First-principles data

RPBE run on RuAl (CsCl prototype), Σ3 (111)[1-10] symmetric tilt grain boundary, Mo on Al site, solute concentration at the boundary of 1 atom/0.62 nm² (remark: not checked against measurements) finished: energy change on moving the solute from a substitutional site in bulk RuAl to the most stable segregation site = 0.44 eV